DFT results

MEAM (force field) gives the (11-20) surface of zeta-Nb4C3 (7.8-Å-thick slab) a surface energy σ of 2.50 J/m². PBEsol predicts that rhombohedral RbO3Cl (space group R3m, no. 160) has a calculated largest gap near E_F of 5.259 eV and a calculated energy gap between occupied and unoccupied states of 5.259 eV. LDA predicts that a tin atom occupying an aluminum lattice site (Sn_Al) (site 3 of 3) in orthorhombic TiTaAl6 (space group Cmmm, no. 65) (1-in-24 doping, with +1.5% equibiaxial strain parallel to (001), a {110} plane of the underlying tetragonal lattice) has a substitution energy E_sub of 0.73 eV. SevenNet-0 (machine-learned potential) predicts that the (11-20) surface of trigonal InGaAl2P4 (space group P3m1, no. 156) (7.8-Å-thick slab) has a surface energy σ of 0.62 J/m².